Calculated properties

La6NbNi (P4/nmm) by r2SCAN => magnetic moment 0.04 μB per atom
Mg$_2$Ga$_2$O$_5$ (Pbam) by r2SCAN => density 5.21 g/cm³, energy above competing phases 85 meV/atom, cohesive energy 5.03 eV/atom